Simulation summary

Q: What does PET-OMAD-S (machine-learned potential) give for the (010) facet of SnGeBi2Se5 in Cm (film 8.7 angstroms in thickness)?
A: The surface energy is 0.26 J m-2.